DFT results

formula	space group	method	lowest optical phonon at the zone centre (negative if imaginary) [cm⁻¹]
RbTlCuAuI4	C2	GGA-PBEsol	19.53
MgAg2Al2	C2/m	PET-MAD-S 1.6 (machine-learned potential)	76.09